## FeZn2 in I41/amd, (001) surface, 5.4 Å film
DFT (PBEsol) results
avg. NN distance r_NN: 2.544 Å
slab thickness between the outermost nuclei: 3.978 Å
min. internuclear distance: 2.497 Å

## tetragonal HfNb2Si2 (100) surface in P4/mbm, slab thickness = 3.4 Å
DFT (r2SCAN) results
avg. NN distance r_NN: 2.610 Å
slab thickness between the outermost nuclei: 2.007 Å
min. internuclear distance: 2.494 Å

## MoNiP in Pnma, (110) surface, 9.2 Å film
DFT (r2SCAN) results
avg. NN distance r_NN: 2.271 Å
slab thickness between the outermost nuclei: 8.060 Å
min. internuclear distance: 2.135 Å

## rhombohedral Ti4Ir2Co (10-11) surface in R-3m, slab thickness = 10.9 Å
DFT (r2SCAN) results
remark: doubtful
avg. NN distance r_NN: 2.525 Å
slab thickness between the outermost nuclei: 9.950 Å
min. internuclear distance: 2.392 Å